Simulation summary

Task: estimate the r2SCAN result for Lu at infinite dilution in dihafnium nitride [#136].
Answer: heat of solution of lutetium on the hafnium sublattice 0.32 eV, ΔH_sol(Lu on Hf site) at saturation 0.68 eV, Lu_Hf defect relaxation volume ΔV_rel 3.3 Å^3 and Lu_Hf–vacancy binding energy -0.06 eV